| compound | symmetry | system | observed | functional | remark | electron affinity [eV] |
|---|---|---|---|---|---|---|
| In2GaAlN4 | Cm | (010) surface, 5.0 Å film | - | GGA-PBE | - | 4.61 |
| In2Ga2AlP5 | R3m | (11-20) surface, 6.0 Å film | - | LDA | - | 4.95 |
| In3Ga2P2As3 | R3m | (11-20) surface, 6.2 Å film | - | LDA | - | 4.73 |
| CaCuP | P6₃/mmc, hexagonal | (11-20) face, 8.0 Å film | - | GGA-PBEsol | - | 2.91 |
| NaCl-type MgSe | - | (001) face, 13.6 Å film | - | HSE06@PBE | - | 3.14 |
| Li₂AgAlN₂ | Pmn2₁, orthorhombic | (100) face, 4.8 Å film | - | LDA | doubtful: the cells may differ in a second way, such as a distortion that only some of them made, so their differences needn't come from the stated change | 2.98 |
| cubic SbNa₃ | - | (110) face, 10.7 Å film | SbNa3 (hexagonal, P63/mmc): electron affinity = 2.5 eV (n-type photocathode) | r²SCAN | - | 2.68 |
| GeS2 | - | sheet | - | GGA-PBEsol | - | 4.16 |
| B₂NP | P3m1, trigonal | (11-20) face, 7.2 Å film | - | HSE06@PBE | - | 3.40 |
| HfSnO₄ | - | (010) thin film, about 10 Å thick ({110} on the underlying tetragonal axes) | - | GGA-PBEsol | - | 5.65 |
| Sn₂PbSeTe₂ | P3m1, trigonal | (11-20) face, 8.8 Å film | - | HSE06@PBE | - | 3.75 |
| AgPS3 | C2/m | (110) surface, 11.3 Å film | - | GGA-PBE | - | 4.28 |
| TaVO₅ | Pmn2₁, orthorhombic | (100) face, 5.6 Å film | - | GGA-PBE | - | 4.81 |
| BiTeI | - | substitutional Si impurity at the Bi site in a sheet, under +0.75% of biaxial strain in its plane, 25% Si | - | RPBE | doubtful | 4.73 |
| Al₂Si₂O₇ | C2/c, monoclinic | (001) face, 13.2 Å film | - | r²SCAN | - | 1.44 |
| ordered Mg₀.₂₅Cd₀.₅Zn₀.₂₅S | P3m1, trigonal | (11-20) face, 10.0 Å film | - | GGA-PBEsol | - | 3.95 |